- CsGaH3 (cesium gallium hydride) (C2/m), (100) surface plane: r2SCAN surface energy 0.11 J/m²
- MgSn2O3 (magnesium tin oxide) (Pnma), (001) surface plane: r2SCAN surface energy 0.45 J/m²
- Cu2CdIn2Se5 (Cm), (100) surface: r2SCAN surface energy 0.46 J/m²
- HgAsO3(10-10) slab (P-31m): r2SCAN surface energy 0.62 J/m²
- Mg3Hg2Se5 (C2), (30-2) surface: r2SCAN+rVV10 surface energy 0.50 J/m²
- Nb3Mo2Ru intermetallic (P4/mmm), (103) surface plane: r2SCAN surface energy 2.70 J/m²
- Zr6Cu7Zn16 intermetallic (Fm-3m), (111) surface plane: r2SCAN surface energy 1.66 J/m²
- Al2Ga2GeO8(20-1) slab (C2/m): r2SCAN surface energy 1.13 J/m²
- In2BiP (indium bismuth phosphide) (I-42d), (110) surface plane: r2SCAN+rVV10 surface energy 0.57 J/m²
- Han purple (CuBaSi2O6) (I4/mmm), (001) surface plane: r2SCAN (remark: may be polar) surface energy 1.38 J/m²
- CuGaSeS (I212121), (011) surface: r2SCAN surface energy 0.50 J/m²
- TaWB (tantalum tungsten boride) (Cmcm), (111) surface plane: r2SCAN surface energy 2.94 J/m²
- Mg8ZnN6 (magnesium zinc nitride) (P63/mcm), (11-20) surface plane: r2SCAN surface energy 1.40 J/m²
- Sr2GaRuO6 (strontium gallium ruthenium oxide) (C2/m), (021) surface plane: r2SCAN surface energy 1.30 J/m²
- CoNdAsH(001) slab (P4/nmm): r2SCAN surface energy 1.22 J/m²
- Sm2Zr2O7 (Fd-3m), (111) surface: r2SCAN surface energy 1.08 J/m²
- Ti2Co7 intermetallic (Fmmm), (111) surface plane: r2SCAN surface energy 2.37 J/m²
- MgSb4Te7(10-13) slab (P-3m1): r2SCAN+rVV10 surface energy 0.42 J/m²
- Rb4HgP2 (R-3m), (0001) surface: r2SCAN surface energy 0.17 J/m²
- CsPb2I5 (cesium lead iodide) (I4/mcm), (105) surface plane: r2SCAN+rVV10 surface energy 0.26 J/m²
- ordered Cd0.2Zn0.8O(53-2) slab (Cc): r2SCAN surface energy 1.10 J/m²
- fcc Na(210) slab: r2SCAN surface energy 0.27 J/m² [experiment: Na (bcc, Im-3m): mean surface energy = 0.273 J/m² (polycrystal, ultrasonic measurement)]
- MnCoP2 (Pmc21), (011) surface: r2SCAN surface energy 1.25 J/m²
- Sr3MoO6 (R-3), (01-12) surface: r2SCAN+rVV10 surface energy 0.95 J/m²